- low-density amorphous InGaZnO₄ (5.24 g/cm³), Zn atom (bonded to 4 O at 1.91 to 2.09 Å), melt-quench model no. 4, without defects: r2SCAN (remark: such values missed their lab check; a learned potential made the glass) quadrupole coupling C_Q of ⁶⁷Zn 17.4 MHz, field-gradient asymmetry η 0.82